Computed values

Task: estimate the phonons at Γ and the response to a field (r2SCAN+rVV10) result for CdMg3O4 [Pmn21].
Answer: zero-frequency dielectric constant ε(0) given to AMSET 6.5 and effective polar optical phonon energy 74 meV

Q: What does r2SCAN+rVV10 give for La3NiPd [C2/m] (remark: the magnetic order is undecided)?
A: The net magnetization is 0.13 μB per atom.